Co2InAs in P21, no. 4 / PBEsol / density 9.184 g/cm³ / mean distance to the nearest neighbour 2.362 Å / lattice constant b 4.724 Å / β of the conventional cell 94.26 ° / mean distance from the As site to its 13 nearest neighbours 2.763 Å